Q: What does transition-state theory on HSE06-D3(BJ)//r2SCAN+rVV10 give for the etch step (*O)3Si(NH2) + H2O(g) → (*O)3Si(OH) + NH3(g) (H2O replacing NH2) on α-cristobalite SiO₂ (101) slab, NH₂ coverage 4.9 nm⁻² (1.63 nm² cell) (remark: r2SCAN+rVV10 missed its lab check on barriers; the surface is metastable, as it has a lower form)?
A: The decadic logarithm of the barrier-crossing frequency per vacant site in s⁻¹ from the gas at 1 Torr and 25 °C is -14.2, the decadic logarithm of the barrier-crossing frequency per vacant site in s⁻¹ from the gas at 1 Torr and 250 °C is -7.4, the decadic logarithm of the barrier-crossing frequency per vacant site in s⁻¹ from the gas at 1 Torr and 600 °C is -3.7, the log10 of the rate constant in s⁻¹ for reaction from the adsorbed state at 25 °C is -11.9, the log10 of the rate constant in s⁻¹ for reaction from the adsorbed state at 250 °C is -1.8 and the log10 of the rate constant in s⁻¹ for reaction from the adsorbed state at 600 °C is 3.5.